r2SCAN+rVV10 gives a neutral B atom on Ge's site in clean Ge(001)-2×1 (1.28 nm² cell) (remark: includes a rearrangement of the surface) a mean distance from B in the second atomic layer to its bonded host neighbours of 2.13 angstrom.